{"compound": "lithium hexafluorostannate", "space_group": "P42/mnm", "method": "r2SCAN meta-GGA", "strongest infrared line [cm-1]": 301, "strongest infrared line's intensity [km/mol]": 573, "total infrared intensity [km/mol]": 2373, "highest polar longitudinal frequency [cm-1]": 632}
{"compound": "CuGa5O8", "space_group": "F-43m", "system": "at 300 K", "method": "r2SCAN meta-GGA", "lattice thermal conductivity [W/(m K)]": 3.6, "isotopically pure lattice thermal conductivity [W/(m K)]": 3.6, "lattice thermal conductivity in 100 nm grains [W/(m K)]": 2.8, "lattice thermal diffusivity [mm²/s]": 1.2, "isochoric heat capacity [MJ/(m³ K)]": 3.08, "heat capacity weighted anharmonic linewidth percent of frequency": 2.7}
{"compound": "Y2Te4O11", "space_group": "C2/c", "method": "r2SCAN meta-GGA", "isochoric specific heat at 298 K [J/(g K)]": 0.386}
{"compound": "NiU3O10", "space_group": "P-1", "method": "r2SCAN+U", "rms displacement at 298 K (O, a) [Å]": 0.100, "rms displacement at 298 K (O, b) [Å]": 0.101, "rms displacement at 298 K (O, c) [Å]": 0.099}